First-principles data

post-reaction complex for the gas-phase ligand metathesis TaI₅ + AlH₃ → TaHI₄ + AlH₂I, calculated as a singlet by ωB97X-D3(BJ) → Mayer bond order of the extra iodine–aluminum bond connecting the two reactant fragments 0.68, Hirshfeld charge of the first reactant fragment 0.04 e